4H-SiC, Be_C, Wyckoff position 2a (0, 0, 0.19) by r2SCAN with HSE06 band edges (remark: further charges may be stable) => emission width at 300 K (hole capture at charge -1) 0.42 eV
Tl3PS4 in Pnma, (011) surface, outermost layer S, subsurface S, from the bulk band edges by r2SCAN+rVV10 => ionization potential 5.6 eV
LaGaTe2 in P2_1/m, Sb_Te, site 2e, (x, y, z) = (0.72, 0.25, 0.93), μ limit with the lowest defect E_form by r2SCAN+rVV10 with HSE06 band edges (remark: further charges may be stable) => formation energy with Fermi level at valence band top (charge +1) 1.04 eV, formation energy with Fermi level at valence band top (charge 0) 1.25 eV, formation energy with Fermi level at valence band top (charge -1) 1.30 eV
Cu4Zr7S16 in R3m, Cu_Zr, Wyckoff site 9b, x = 0.17, y = 0.83, z = 0.89 by r2SCAN with HSE06 band edges (remark: further charges may be stable) => unpaired electrons (charge -1) 2, unpaired electrons (charge -2) 1